{"compound": "adatom-reconstructed clean Ge(111)-2×2", "system": "neutral Sn atom on Ge's site, periodic surface cell, 1.66 nm²", "method": "rev-vdW-DF2//r2SCAN+rVV10", "remark": "r2SCAN+rVV10 missed its lab check", "segregation energy, sixth layer → adatom position, negative if favourable [eV]": -0.65, "segregation energy from the sixth atomic layer to the top atomic layer (a site that bears an adatom), negative if favourable [eV]": -0.30, "E_seg (layer 6 → layer 1, threefold site), negative if favorable [eV]": -0.28, "subsurface segregation energy from layer 6 to layer 2, negative if favored [eV]": -0.25, "energy change on moving the atom from the sixth layer to the third layer [eV]": -0.10}